{"formula": "Sc6Pd7Al16 (110) surface", "sg": "Fm-3m", "case": "Sc2Pd3Al8-terminated, with 2 Al beneath and, on the other side, terminated by 2 Al, with 2 Sc beneath", "xc": "DFT (r2SCAN)", "avg. surface energy γ_s [J/m2]": 1.46, "tensile surface stress averaged over both faces and all in-plane directions [N/m]": 1.9}
{"formula": "LiNiH3 (100) surface", "sg": "Pm-3m", "case": "LiH-terminated, with NiH2 beneath and, on the other side, NiH2-terminated, with LiH beneath", "xc": "DFT (r2SCAN)", "avg. surface energy γ_s [J/m2]": 0.98, "tensile surface stress averaged over both faces and all in-plane directions [N/m]": 0.6}
{"formula": "51R-silicon carbide (01-12) surface", "case": "terminated by C (out of Si3C3), with SiC (out of Si5C5), Si2C2 (out of Si3C3), a half layer of Si2C2 and Si2C2 beneath and, on the other side, terminated by a half layer of Si2C2, with SiC (out of Si3C3), Si4C4 (out of Si5C5), Si3C2 (out of Si3C3) and Si2C2 beneath", "xc": "DFT (r2SCAN)", "avg. surface energy γ_s [J/m2]": 3.50, "tensile surface stress averaged over both faces and all in-plane directions [N/m]": 0.1, "expt.": "SiC (phase not stated): mean surface energy = 2.8 J/m² (ceramic)"}
{"formula": "L21 LaCu2In (100) surface", "case": "terminated by 2 Cu, with LaIn beneath and, on the other side, LaIn-terminated, with 2 Cu beneath", "xc": "DFT (r2SCAN)", "avg. surface energy γ_s [J/m2]": 0.98, "tensile surface stress averaged over both faces and all in-plane directions [N/m]": 1.7}
{"formula": "ZrCu2Zn (100) surface", "sg": "Fm-3m", "case": "terminated by 2 Cu, with ZrZn beneath and, on the other side, ZrZn-terminated, with 2 Cu beneath", "xc": "DFT (r2SCAN)", "avg. surface energy γ_s [J/m2]": 2.03, "tensile surface stress averaged over both faces and all in-plane directions [N/m]": 2.7}
{"formula": "Ba2SrO3 (10-11) surface", "sg": "P-3m1", "case": "terminated by a half layer of Ba, with O and Ba beneath and, on the other side, terminated by a half layer of Ba, with O and Sr beneath", "xc": "DFT (r2SCAN)", "avg. surface energy γ_s [J/m2]": 0.61, "tensile surface stress averaged over both faces and all in-plane directions [N/m]": 1.0}
{"formula": "Mn2FeGe", "sg": "F-43m", "case": "(100) surface, ending in MnGe over MnFe and, on the other side, ending in MnFe over MnGe", "xc": "DFT (r2SCAN)", "avg. surface energy γ_s [J/m2]": 1.61, "tensile surface stress averaged over both faces and all in-plane directions [N/m]": 2.6}
{"formula": "ThCoGa (11-21) surface", "sg": "P-62m", "case": "Ga-terminated, with Co beneath and, on the other side, terminated by 2 Co, with 2 Th beneath", "xc": "DFT (r2SCAN)", "avg. surface energy γ_s [J/m2]": 1.37, "tensile surface stress averaged over both faces and all in-plane directions [N/m]": 1.7}